We ran GGA-PBEsol on polar orthorhombic (Pca21) ZrO2 with Mg on 3.12% of the cation sites and compensating vacancies on 1.56% of the O sites ((001) film at 0% biaxial strain, one quasi-random Zr31MgO63 cell) (remark: not checked against measurements) and found that its unit-cell dimension a is 5.248 Å, its b-axis lattice constant is 5.049 Å and its unit-cell edge c is 5.081 Å.
When gaseous BFCl2 (name: dichlorofluoroborane) is calculated with CCSD(T)//ωB97X-D3(BJ) (remark: not checked against measurements), the adiabatic electron affinity is 0.16 eV and the negative-ion vertical detachment energy is 1.70 eV.
We ran LC-ωPBE-D3(BJ)/SMD//B3LYP-D4 on Si-N bond scission by aqueous HF in Si(NHSiH3)F2-NHSiH3 (a model cluster for Si3N4) (3 added explicit waters, c(etchant) = 1 mol/L, along the associative path) (remark: this method missed its lab check) and found that its G_rel of the reactant complex (RC) at 25 °C, with the infinitely separated reactants set to zero is 31.1 kJ mol⁻¹, its free energy of activation from the separated reactants to the first transition state at 25 °C (Si–F bond formation with 2 hydrogen transfers) is 43.0 kJ mol⁻¹, its ΔG of the first intermediate (adduct) vs. separated reactants at 25 °C is 19.0 kJ mol⁻¹, its second-intermediate free energy referenced to the free reactants (adduct, 25 °C) is -12.4 kJ mol⁻¹ and its Gibbs free energy of the product complex relative to the separated reactants at 25 °C is -40.0 kJ mol⁻¹.
When Br at the Se position (Br(Se)) in 2H-molybdenum diselenide (P6_3/mmc) (using elemental reference phases for the atomic chemical potentials) is calculated with r²SCAN+rVV10 with HSE06 band edges (remark: not checked against measurements), the formation energy ΔE_f with the Fermi level at the center of the bandgap is 1.03 eV and the defect charge state q (E_F at midgap) is 1 e.